DFT results

amorphous Sb23Te67Se10 by r2SCAN+rVV10 (remark: a learned potential made the glass; this method failed its lab check; its conductivities tend to be low) → κAF at 600 K 0.159 W/m-K
non-crystalline Hf0.64Al0.36O1.301N0.346 by r2SCAN+rVV10 (remark: a learned potential made the glass; this method failed its lab check; its conductivities tend to be low) → κAF at 100 K 0.371 W/m-K, κAF at 150 K 0.528 W/m-K, κAF at 200 K 0.654 W/m-K, κAF at 250 K 0.750 W/m-K, κAF at 400 K 0.913 W/m-K, κAF at 500 K 0.966 W/m-K
non-crystalline 35.7La2O3-57.1HfO2-7.1Bi2O3 (mol%) by r2SCAN+rVV10 (remark: a learned potential made the glass; this method failed its lab check; its conductivities tend to be low) → κAF at 600 K 0.805 W/m-K
non-crystalline Ge6Te77S17 by r2SCAN+rVV10 (remark: a learned potential made the glass; the alloy has partly unmixed; this method failed its lab check; its conductivities tend to be low) → κAF at 600 K 0.139 W/m-K
non-crystalline Si62H38 (ρ = 1.868 g/cm³) by r2SCAN+rVV10 (remark: a learned potential made the glass; this method failed its lab check; its conductivities tend to be low) → κAF at 100 K 0.302 W/m-K, κAF at 150 K 0.381 W/m-K, κAF at 200 K 0.431 W/m-K, κAF at 250 K 0.463 W/m-K, κAF at 400 K 0.510 W/m-K, κAF at 500 K 0.523 W/m-K
non-crystalline 51.5Al2O3-33.3MgO-15.2SiO2 (mol%) by r2SCAN+rVV10 (remark: a learned potential made the glass; this method failed its lab check; its conductivities tend to be low) → κAF at 100 K 0.561 W/m-K, κAF at 150 K 0.881 W/m-K, κAF at 200 K 1.12 W/m-K, κAF at 250 K 1.30 W/m-K, κAF at 400 K 1.58 W/m-K, κAF at 500 K 1.68 W/m-K
non-crystalline 30.2SiO2-11.7Al2O3-58.1TeO2 (mol%) by r2SCAN+rVV10 (remark: a learned potential made the glass; this method failed its lab check; its conductivities tend to be low) → κAF at 600 K 0.616 W/m-K
non-crystalline 59.5ZnO-32.4SiO2-8.1Ga2O3 (mol%) by r2SCAN+rVV10 (remark: a learned potential made the glass; this method failed its lab check; its conductivities tend to be low) → κAF at 100 K 0.412 W/m-K, κAF at 150 K 0.524 W/m-K, κAF at 200 K 0.596 W/m-K, κAF at 250 K 0.644 W/m-K, κAF at 400 K 0.724 W/m-K, κAF at 500 K 0.751 W/m-K